Computed values

According to r²SCAN, an O atom (bonded to 1 In, 1 Ga and 1 Zn; 3.34 Å from the defect) at an O vacancy holding two H (charge 0; as two H on metals; the missing O was bonded to 3 In and 1 Zn; nearest metals Zn at 1.9 Å, In at 2.2 Å, In at 2.2 Å, In at 2.3 Å and Zn at 3.0 Å) in InGaZnO4 in the amorphous phase (remark: not checked against measurements; a learned potential made the glass; with the core hole its sign may differ) has an O 1s XPS binding energy shift (initial-state approximation) referenced to the mean of all O sites in the defect-free film of -0.31 eV and a defect-induced initial-state shift in the O 1s binding energy of the same atom of -0.01 eV. At the r²SCAN level, an O atom (bonded to 2 Ga and 1 Zn; 2.92 Å from the defect) at an O vacancy holding two H (charge 0; as two H on metals; the missing O was bonded to 2 Ga and 1 Zn; nearest metals Ga at 1.8 Å, Zn at 2.0 Å, Zn at 2.5 Å, Zn at 2.6 Å and Zn at 3.5 Å) in amorphous Ga-Zn mixed oxide with a molar Ga-to-Zn ratio of 1:2 (remark: not checked against measurements; a learned potential made the glass; includes a lasting rearrangement of the glass; with the core hole its sign may differ) shows an O 1s XPS binding energy shift (initial-state approximation) referenced to the mean of all O sites in the defect-free film of 0.46 eV and a defect-induced initial-state shift in the O 1s binding energy of the same atom of 0.00 eV. According to r²SCAN, an O atom (bonded to 2 In and 1 Ga; to 2 In and 2 Ga without the defect; 2.52 Å from the defect) at interstitial H (charge -1; as a hydroxyl; nearest metals Ga at 2.3 Å, In at 2.6 Å, Ga at 2.7 Å, In at 3.0 Å and Ga at 3.5 Å) in amorphous In-Ga oxide (In:Ga = 2:1) (remark: not checked against measurements; a learned potential made the glass; it may ionize in a larger cell; metals trap two of the electrons, and in HSE06 such forms are almost never as stable as charge +1; includes a lasting rearrangement of the glass; without the cell's charged background, about 0.2 eV higher per unit of positive charge; with the core hole its sign may differ) has an O 1s XPS binding energy shift (initial-state approximation) referenced to the mean of all O sites in the defect-free film of -0.17 eV and a defect-induced initial-state shift in the O 1s binding energy of the same atom of -0.23 eV. At the r²SCAN level, an O atom (bonded to 1 In and 2 Ga; 3.94 Å from the defect) at an O vacancy holding two H (charge +2; as one H on metal and a hydroxyl; the missing O was bonded to 1 Ga and 3 Zn; nearest metals Zn at 1.8 Å, Zn at 1.9 Å, Zn at 2.1 Å, Ga at 2.4 Å and In at 3.4 Å) in amorphous multicomponent oxide with In, Ga and Zn cations in a mole ratio of 1:2:1 (remark: not checked against measurements; a learned potential made the glass; without the cell's charged background, about 0.2 eV higher per unit of positive charge; with the core hole its sign may differ) shows an O 1s XPS binding energy shift (initial-state approximation) referenced to the mean of all O sites in the defect-free film of 0.15 eV and a defect-induced initial-state shift in the O 1s binding energy of the same atom of 0.04 eV. According to r²SCAN, an O atom (neighbours In at 2.09 Å (which has 5 O), In at 2.13 Å (6 O), In at 2.27 Å (6 O), Zn at 2.30 Å (5 O)) in amorphous In-Zn mixed oxide with a molar In-to-Zn ratio of 1:2 (undefected host, quenched structure no. 2) (remark: not checked against measurements; a learned potential made the glass) has an O 1s XPS binding energy shift (initial-state approximation) referenced to the mean of all O sites in the defect-free film of 0.12 eV. At the r²SCAN level, an O atom (bonded to 3 In and 1 Zn; 3.74 Å from the defect) at an O vacancy (charge +2; the missing O was bonded to 3 In and 1 Zn; nearest metals In at 2.5 Å, In at 2.5 Å, In at 2.6 Å, Zn at 2.7 Å and In at 3.3 Å) in amorphous multicomponent oxide with In, Ga and Zn cations in a mole ratio of 10:1:1 (remark: not checked against measurements; a learned potential made the glass; without the cell's charged background, about 0.2 eV higher per unit of positive charge; with the core hole its sign may differ) shows an O 1s XPS binding energy shift (initial-state approximation) referenced to the mean of all O sites in the defect-free film of 0.38 eV and a defect-induced initial-state shift in the O 1s binding energy of the same atom of 0.11 eV. At the r²SCAN level, an O atom (bonded to 2 In and 2 Zn; to 3 In without the defect; 3.58 Å from the defect) at interstitial H (charge +1; as a hydroxyl; nearest metals Zn at 2.2 Å, Zn at 2.3 Å, In at 2.7 Å, In at 2.7 Å and In at 2.8 Å) in amorphous multicomponent oxide with In, Ga and Zn cations in a mole ratio of 4:1:1 (remark: not checked against measurements; a learned potential made the glass; includes a lasting rearrangement of the glass; without the cell's charged background, about 0.2 eV higher per unit of positive charge; with the core hole its sign may differ) shows an O 1s XPS binding energy shift (initial-state approximation) referenced to the mean of all O sites in the defect-free film of -0.28 eV and a defect-induced initial-state shift in the O 1s binding energy of the same atom of 0.35 eV. At the r²SCAN level, an O atom (bonded to 1 In, 1 Ga and 1 Zn; 3.01 Å from the defect) at an O vacancy (charge +2; the missing O was bonded to 1 In, 1 Ga and 1 Zn; nearest metals In at 2.2 Å, Zn at 2.3 Å, Ga at 2.8 Å, Zn at 3.1 Å and Zn at 3.4 Å) in amorphous In-Ga-Zn oxide (In:Ga:Zn = 1:1:4) (remark: not checked against measurements; a learned potential made the glass; without the cell's charged background, about 0.2 eV higher per unit of positive charge; with the core hole its sign may differ) shows an O 1s XPS binding energy shift (initial-state approximation) referenced to the mean of all O sites in the defect-free film of -0.50 eV and a defect-induced initial-state shift in the O 1s binding energy of the same atom of -0.17 eV.